According to GW (G0W0@r2SCAN), a substitutional rhenium impurity at the titanium site in rutile TiO2 (sublattice concentration 1/16) has a computed HOMO-LUMO gap of 1.531 eV. According to HSE12s, Pd6InBi2 (space group P-62m) has a D(E) averaged from about 0.2 eV below to about 0.2 eV above E_F of 0.154 states/eV per atom. At the HISS level, tetragonal NiPt4Sr2Ge3 (space group P-4m2, tetragonal) shows a D(E) averaged from about 0.4 eV below to about 0.4 eV above E_F of 0.446 states/eV per atom. According to OFR2, a substitutional niobium impurity at the molybdenum site (site 4 of 4) in tetragonal ordered MoGe0.75Si1.25 (space group P4mm, tetragonal) (sublattice concentration 1/16) has a D(E) averaged from about 0.4 eV below to about 0.4 eV above E_F of 0.197 states/eV per atom. At the PET-OMat-S (machine-learned potential) level, a neutral missing zirconium atom (13-fold site) in trigonal Sn2AuZr6 (space group P31m, trigonal) (27-site supercell, all Δμ = 0 relative to the elemental phases) shows a formation energy of 2.6 eV. At the optB88-vdW level, cubic Pd2Yb (space group Fd-3m, cubic) shows a D(E) averaged from about 0.4 eV below to about 0.4 eV above E_F of 0.516 states/eV per atom. According to LDA, a substitutional phosphorus impurity at the tellurium site (site 6 of 8) in monoclinic ordered Cd0.375Hg0.625Te (space group Cm, monoclinic) (sublattice concentration 1/16) (remark: doubtful: it includes the strain energy of another functional's geometry) has an energy of substitution of 1.0 eV. At the r2SCANh level, orthorhombic-II ZrO2 shows a median optical transition energy of 9.270 eV. According to SevenNet-l3i5 (machine-learned potential), the orthorhombic Cd3S2Te (010) surface (space group Imm2, orthorhombic) (slab thickness = 12.8 Å) has a surface energy per unit area of 0.3 J/m^2. According to mBEEF, YTi2Rh2 (space group I4/mmm) has a D(E) averaged from about 0.4 eV below to about 0.4 eV above E_F of 0.872 states/eV per atom. According to r2SCAN, the (010) surface of RuBiAs (space group P21/c) (12.9 Å film) has a D(E) averaged from about 0.2 eV below to about 0.2 eV above E_F of 0.499 states/eV per atom. At the PBEsol level, a (110) thin film of Fe2Ge (ca. 11 Å thick, outermost iron exchanged for ruthenium) shows a D(E) averaged from about 0.2 eV below to about 0.2 eV above E_F of 0.915 states/eV per atom, a spin polarisation near the Fermi level of -12.37 % and a maximum atom-resolved spin moment of 2.171 Bohr magnetons.